DFT results

Crystal, System, Method, Length of the shortest C-N bond [Å], Longest C–N bond length [Å], Bond length r(C-H) [Å]
gaseous CNMe⁺, "doublet, cation of: methyl isocyanide", ωB97X-D3(BJ), 1.134, 1.451, 1.090